Computed values

When Mo3Ru2Cu3 (space group R32) is calculated with r²SCAN, the density is 10.21 g/cm³, the mean distance to the nearest neighbour is 2.504 Å, the lattice constant a is 7.088 Å, the lattice constant c is 7.637 Å and the mean distance from the Ru site to its 12 nearest neighbours is 2.713 Å.

We ran r²SCAN on Mo3CAs (space group Cmcm) and found that its density is 9.124 g/cm³, its mean distance to the nearest neighbour is 2.192 Å, its lattice constant a is 3.133 Å, its lattice constant b is 10.94 Å, its lattice constant c is 7.964 Å and its mean distance from the Mo site to its 2 nearest neighbours is 2.100 Å.

We ran GGA-PBEsol on RbMnBiCl6 (space group P312) and found that its density is 3.270 g/cm³, its mean distance to the nearest neighbour is 2.617 Å, its lattice constant a is 6.809 Å, its lattice constant c is 7.109 Å and its mean distance from the Rb site to its 6 nearest neighbours is 3.282 Å.

We ran r²SCAN on ZrNb2SiC4 (space group P3m1) and found that its density is 5.326 g/cm³, its mean distance to the nearest neighbour is 2.012 Å, its lattice constant a is 3.401 Å, its lattice constant c is 10.99 Å and its mean distance from the Nb site to its first shell of neighbours is 2.070 Å.

When TaTiWMo5 (space group I4mm) is calculated with r²SCAN, the density is 11.66 g/cm³, the mean distance to the nearest neighbour is 2.732 Å, the lattice constant a is 4.480 Å, the lattice constant c is 12.66 Å and the mean distance from the W site to its 8 nearest neighbours is 2.739 Å.

When HfZrCo2B6 (space group C2/m) is calculated with r²SCAN, the density is 8.162 g/cm³, the mean distance to the nearest neighbour is 1.962 Å, the lattice constant a is 17.83 Å, the lattice constant b is 3.321 Å, the lattice constant c is 6.219 Å and the β of the conventional cell is 90.00 °.

We ran r²SCAN on rocksalt MgO and found that its density is 3.626 g/cm³, its mean distance to the nearest neighbour is 2.098 Å, its lattice constant a is 4.195 Å and its mean distance from the Mg site to its 6 nearest neighbours is 2.098 Å. Experiment gives MgO (Fm-3m) a density of 3.58 g/cm³ (magnesia) and a = 4.211 Å (periclase, powder, from sulfate calcined at 1200-1500 C, 30 nm crystallites).

When Na3VSSe3 (space group R3m) is calculated with HSE, the density is 1.871 g/cm³, the mean distance to the nearest neighbour is 2.435 Å, the lattice constant a is 9.765 Å, the lattice constant c is 12.54 Å and the mean distance from the Na site to its 4 nearest neighbours is 2.875 Å.